Computed values

1. N6NbTi4Zr (space group P2/m), neutral nitrogen vacancy defect (site 2 of 4), simulation box of 24 atoms: MN15-L density of electronic states g(E) within roughly 0.4 eV on either side of the Fermi level 0.409 states/eV per atom
2. Al3Co6NbTi2 (space group Pmm2), substitutional magnesium impurity at the titanium site (next to 4 Al and 8 Co), sublattice concentration 1/8: r2SCAN+rVV10+SOC density of electronic states g(E) within roughly 0.4 eV on either side of the Fermi level 0.637 states/eV per atom
3. La4N2Sb (space group P21/m), neutral antimony vacancy defect, simulation box of 28 atoms: HISS density of electronic states g(E) within roughly 0.4 eV on either side of the Fermi level 0.545 states/eV per atom
4. Pt4Si3Sr2 (space group C2): r2SCAN+SOC (remark: doubtful: the cell's symmetry or starting geometry may have kept it from a lower structure) density of electronic states g(E) within roughly 0.4 eV on either side of the Fermi level 0.512 states/eV per atom
5. F6K2NaZn (space group I4/m), substitutional strontium impurity at the potassium site, sublattice concentration 1/6: DFT-PBEsol density of electronic states g(E) within roughly 0.4 eV on either side of the Fermi level 0.533 states/eV per atom
6. NiSbSn (space group Pmn21): AM05 density of electronic states g(E) within roughly 0.4 eV on either side of the Fermi level 0.388 states/eV per atom
7. Ag17Cu3 (space group P1), substitutional cadmium impurity at the silver site (site 13 of 17), sublattice concentration 1/34: OFR2 density of electronic states g(E) within roughly 0.4 eV on either side of the Fermi level 0.260 states/eV per atom
8. Al3Mg3Zn (space group P63/m), substitutional mercury impurity at the aluminum site, sublattice concentration 1/12: DFT (LDA) (remark: doubtful) density of electronic states g(E) within roughly 0.4 eV on either side of the Fermi level 0.353 states/eV per atom
9. HfMo2TiV3 (space group C2/m): PBEsol+SOC density of electronic states g(E) within roughly 0.4 eV on either side of the Fermi level 1.355 states/eV per atom
10. Cu2Ti (space group Fd-3m): HISS density of electronic states g(E) within roughly 0.4 eV on either side of the Fermi level 0.365 states/eV per atom, spin polarization near the Fermi level -4.16 %, maximum site-projected spin moment 1.797 μ_B
11. AsSc (space group P63/mmc): mBEEF density of electronic states g(E) within roughly 0.4 eV on either side of the Fermi level 0.114 states/eV per atom
12. ordered Mg0.875Zn0.125 (space group P3m1), neutral zinc vacancy defect, simulation box of 72 atoms: DFT-HSE06 density of electronic states g(E) within roughly 0.4 eV on either side of the Fermi level 0.305 states/eV per atom